Calculated properties

Q: What does DFT-r2SCAN give for a free-standing 1.11 nm thick (111) film of Ir (space group Fm-3m) (5 atomic layers, with 7.8 H atoms/nm² adsorbed in an ordered layer on the top face, 300 K, current along [1-21]) (remark: not checked against measurements)?
A: The G_ball/W is 20.9 G₀/nm, the specific ballistic conductance G_b/A is 1.46 ×10¹⁵ S/m², the area-normalized ballistic conductance relative to bulk is 0.734 and the σ/σ_bulk in the constant relaxation time approximation with τ = τ_bulk is 0.569.